Calculated properties

Formula; Space group; System; Method; Net p spin on the atom (in its PAW sphere) [electrons]
m-ZrO2; -; Ge–O defect pair (Ge(Zr)–O(i)), charge +1, spin 1/2, about C1 symmetry, nucleus: O with 4 Zr at 2.14 to 2.28 Å, 2.79 Å from the atom with the most spin; HSE; 0.013
m-HfO2; -; Os atom occupying a Hf lattice site, charge +2, spin 1, about C1 symmetry, nucleus: O with 1 Os at 2.01 Å and 3 Hf at 2.19 to 2.32 Å, 2.01 Å from the atom with the most spin; HSE; 0.038
wurtzite AlN; P63mc; Li–Zn defect pair (Li(Al)–Zn(Al)), charge -1, spin 1, about Cs symmetry, nucleus: N with 3 Al at 1.83 to 1.85 Å and 1 Li at 1.93 Å, 3.41 Å from the atom with the most spin, mean of 2 alike; HSE; 0.038